Computed values

Within DD-PBE0, chlorine substituting for oxygen in amorphous indium gallium zinc oxide (In:Ga:Zn = 3:2:1) (where the host O had bonds of 2.01 Å to Zn and 2.04 and 2.10 Å to In, Fermi level at the bottom of the conduction band, with respect to 1/2 Cl2 and 1/2 O2) (remark: a learned potential made the glass; not checked against measurements; one site in one model) is found to have a formation energy (charge +1) of 1.33 eV.
The reaction Si-O + HBr → Si-Br + H-O of one molecule with one Si-O bond in OSG network (SiCOH) of composition Si22C22O33H66 with as many CH3 groups as silicon atoms (attack at the Si of one SiO3C1 unit, 1.63 Å bond taken as typical, leaving O shared by 2 Si with a bridging angle of 148°) was studied in r²SCAN+rVV10 (remark: the glass is a bond-switching model), where its zero-point correction to the energy of the molecule beside the bond before it reacts (relative to the free gas and the empty glass) equals 0.05 eV and its zero-point correction to the reaction energy (from the free gas and the empty glass) equals 0.13 eV.